First-principles data

Within HSE06, H_i–Y_Ge in α-quartz GeO2 (charge +1, spin 1/2, about C1 symmetry, nucleus: Ge with 4 O at 1.72 to 1.79 Å, 1.79 Å from the atom with the most spin) (remark: a lower, rearranged state exists; the isotropic part lacks core polarization) is found to have a ⁷³Ge isotropic HF parameter a of 24.7 MHz and a ⁷³Ge anisotropic hf coupling A_aniso (A∥ = A_iso + 2A_aniso) of 0.47 MHz.

The point defect Co_Ge in diamond-cubic Ge (at the measured lattice, charge -1, spin 1, about C3v symmetry, nucleus: Ge with 1 Co at 2.36 Å and 3 Ge at 2.43 to 2.47 Å, 2.36 Å from the atom with the most spin, mean of 3 alike) was studied in r²SCAN on HSE06 geometries (remark: sensitive to the k-mesh; the isotropic part lacks core polarization), where its ⁷³Ge isotropic HF parameter a equals -14.9 MHz and its ⁷³Ge anisotropic hf coupling A_aniso (A∥ = A_iso + 2A_aniso) equals -0.12 MHz.

The point defect Pt_Si in zinc-blende SiGe (an ordered alloy, charge +1, spin 1/2, about C3v symmetry, nucleus: Ge with 4 Si at 2.40 Å, 6.01 Å from the atom with the most spin, mean of 3 alike) was studied in HSE06 (remark: sensitive to the k-mesh; the isotropic part lacks core polarization), where its ⁷³Ge isotropic HF parameter a equals -7.03 MHz and its ⁷³Ge anisotropic hf coupling A_aniso (A∥ = A_iso + 2A_aniso) equals -1.77 MHz.